Crystal & Case & Theory & Remark & Harmonic normal-mode frequency [1/cm] & ν̃_harm with H replaced by ²H [1/cm] \\
\hline
α-cristobalite SiO2(101) slab bearing 4.9 single silanols (≡Si-OH) per square nanometer of surface & band of the O-H stretch of weakly hydrogen-bonded OH bonded to Si (the lower in wavenumber of 2 such; one mode per cell) at the reacting site before the step O-H* + InMe3 → O-InMe2* + CH4, simulation cell of 1.6 nm² & r²SCAN+rVV10 & such values missed their lab check in r2SCAN+rVV10 & 3697 & 2693 \\